Simulation summary

Si<sub>2</sub>S (Cmcm) by r²SCAN+D4 → volume 21.3 Å³/atom
Ca<sub>3</sub>Ta<sub>2</sub>O<sub>8</sub> (I4<sub>1</sub>/a) by r2SCAN → theoretical energy band gap 4.75 eV
Ga<sub>3</sub>O<sub>3</sub>N (R-3m) by an independent-particle absorption spectrum (r²SCAN+rVV10, shifted to HSE06's gap) → theoretical energy of the absorption threshold above the fundamental gap 0.76 eV, Δn(589 nm) 0.036, real refractive index (589 nm) 2.05
cristobalite-type BAsO4 (I-4) by DD-r²SCANH with spin-orbit coupling → theoretical energy band gap 9.04 eV